Calculated properties

Within SevenNet-l3i5+D3(BJ) (machine-learned potential), indium gallium sulfide (InGa3S4) (P3m1, No. 156) is found to have a formation enthalpy of -0.67 eV/atom.
lithium calcium rhenium oxide (LiCa2ReO6) (Fm-3m, No. 225) was studied in GGA-PBEsol, where its calculated direct band gap equals 1.778 eV.
Within MACE-MPA-0 (machine-learned potential), CoAgAl2 intermetallic (P4/mmm, No. 123) (-1% uniaxial deformation along [001]) is found to have an E(ε) − E(0) of 0.258 meV atom⁻¹ and an applied uniaxial stress (σ > 0 for tension) of -0.610 GPa.
Within GGA-PBEsol, CSi3O8 (C2, No. 5) is found to have a B_0 of 32 GPa.
Within GGA-PBE, Ti8CN3 (C222) is found to have a N(E) within ~0.4 eV of E_F of 0.510 states/eV per atom.
hafnium zirconium oxide (Hf3ZrO8) (P-4m2, No. 115) (ε_biax = -3% in the (001) plane) was studied in PET-OMat-S (machine-learned potential), where its E(ε) − E(0) equals 37.25 meV atom⁻¹ and its half-trace of the in-plane stress tensor (compression negative) equals -18.26 GPa.
A 2D form of vanadium telluride (VTe2) was studied in PW91 (remark: doubtful), where its N(E) within ~0.2 eV of E_F equals 0.662 states/eV per atom and its spin polarization around the Fermi energy equals -17.07 %.
Within optB86b-vdW, a sheet of VNbS4 (+1% biaxial strain in its plane) is found to have a N(E) within ~0.2 eV of E_F of 0.714 states/eV per atom, a spin polarization around the Fermi energy of -24.37 % and a maximum spin magnetic moment on a single atom of 0.683 μ_B.
A 2D form of HfTeS2 was studied in SevenNet-l3i5 (machine-learned potential), where its formation enthalpy equals -1.08 eV/atom.
In2PAs (R3m, No. 160) (ε_biax = +2.4% in the (11-20) plane) was studied in GGA-PBE, where its E(ε) − E(0) equals 10.30 meV atom⁻¹ and its half-trace of the in-plane stress tensor (compression negative) equals 2.432 GPa.
Experimentally, BaSi2 (orthorhombic BaSi2 type, Pnma) has a density of 3.54 g/cm³. barium silicide (BaSi2) (R-3m, No. 166) was studied in r2SCAN meta-GGA, where its density equals 4.046 g cm⁻³, its average distance from each atom to its closest neighbor equals 2.737 Å, its lattice constant a equals 4.024 Å, its lattice constant c equals 33.98 Å and its mean Ba-site bond distance (CN = 7) equals 3.375 Å.
magnesium cadmium fluoride (Mg3CdF8) (P2/m, No. 10) was studied in GGA-PBEsol, where its E − E(Pmmm ordering) equals -12.42 meV atom⁻¹.
Within GGA-PBE, SrBiCuS3 (Cmcm) is found to have a V/N of 23.0 A^3/atom.
Within optB88-vdW, Sn3Si3CGe5 (P3m1, No. 156) is found to have a V/N of 23.8 A^3/atom.
lead zirconium ruthenium oxide (Pb2ZrRuO6) (R3m, No. 160) was studied in GGA-PBE (remark: doubtful), where its maximum spin magnetic moment on a single atom equals 1.389 μ_B.
Pt3Ni3Sn2 intermetallic (P-4m2, No. 115) was studied in DFT-LDA, where its calculated E_gap equals 0.00 eV.
Within PBE+D3(BJ), BaZrO2I2 (P4mm, No. 99) (same cell size and shape as SrZrO2I2) (remark: doubtful) is found to have a reciprocal of the direction-averaged inverse hole effective mass of 0.664 mₑ.
ZrNbCSi (R3m) was studied in MACE-MPA-0 (machine-learned potential), where its B_0 equals 148 GPa.
cesium rubidium lead iodide (CsRbPb2I6) (P4/mmm, No. 123) was studied in GGA-PBEsol, where its formation enthalpy equals -1.15 eV/atom.
ScV2N2Br (P-6m2) (+1.5% uniaxial strain along [1-100]) was studied in optB88-vdW, where its V/N equals 13.3 A^3/atom.
Within r2SCAN+rVV10, tungsten molybdenum silicide (WMoSi4) (P4/mmm, No. 123) is found to have a V/N of 13.3 A^3/atom.
Within DFT-LDA, tantalum ruthenium nitride (TaRuN2) (P-3m1, No. 164) is found to have a N(E) within ~0.4 eV of E_F of 0.597 states/eV per atom.
Within HSE06 hybrid DFT, a 2D form of cadmium fluoride (CdF2) (+1% equibiaxial in-plane strain) is found to have an EA of 4.37 eV.
A 2D form of GeSb2Se4 (uniaxially strained in-plane by +1%, normal to a shortest lattice vector) was studied in rev-vdW-DF2 (remark: doubtful), where its EA equals 5.04 eV.
Within GGA-PBE, GeSi5C6 (P31m) is found to have an electron effective mass of 0.37 mₑ.
Within PET-OMAD-S (machine-learned potential), Sn2SbBr (P-6m2, No. 187) is found to have a formation enthalpy of -0.27 eV/atom.
MgY2NiAu intermetallic (Cmmm, No. 65) was studied in PET-OMat-S (machine-learned potential), where its Hill shear modulus equals 24.52 GPa, its Hill-averaged Young's modulus equals 65.80 GPa, its polycrystalline Poisson's ratio ν (Hill average) equals 0.342, its polycrystalline longitudinal elastic wave velocity v_l equals 3.849 km/s, its transverse wave speed c_T in a polycrystalline solid equals 1.887 km/s and its elastic-constant Debye temperature T_D equals 224.9 K.
Within PET-MAD-S 1.6+D3(BJ) (machine-learned potential), Na4AgF3Br2 (Immm, No. 71) is found to have a softest optical mode frequency at q = 0 (negative if unstable) of -102.8 cm-1.
NiCu2Ru intermetallic (P4/mmm, No. 123) was studied in GGA-PBEsol (remark: doubtful), where its average band velocity magnitude at E_F equals 2.114 10⁵ m/s.
Within GW (G0W0 from PBE), magnesium cadmium zinc sulfide (MgCdZnS3) (P3m1, No. 156) is found to have a calculated direct band gap of 2.758 eV.
Within MACE-MPA-0 (machine-learned potential), ruthenium iron sulfide (RuFeS4) (P2/m, No. 10) is found to have a Hill shear modulus of 97.49 GPa, a Hill-averaged Young's modulus of 246.5 GPa, a polycrystalline Poisson's ratio ν (Hill average) of 0.264, a polycrystalline longitudinal elastic wave velocity v_l of 7.531 km/s, a transverse wave speed c_T in a polycrystalline solid of 4.264 km/s and an elastic-constant Debye temperature T_D of 576.0 K.
When AlPO4 (phase not stated) is measured, the formation enthalpy is -1733.8 kJ/mol (single crystal, 298 K). alpha-cristobalite AlPO4 was studied in SCAN (remark: doubtful: it includes the strain energy of another functional's geometry), where its formation enthalpy equals -2.96 eV/atom.